Simulation summary

ωB97M-V//ωB97X-D3(BJ) run on gas-phase bond fission of SnF(NH₂) yielding Sn(NH₂) + F (remark: not checked against measurements) finished: energy required to break the bond at T = 0 K = 5.24 eV
B2GP-PLYP-D3(BJ)//ωB97X-D3(BJ) run on bond scission in a free Cu(OAc)₂ molecule to form Cu(OAc) and OAc (remark: not checked against measurements) finished: energy required to break the bond at T = 0 K = 3.02 eV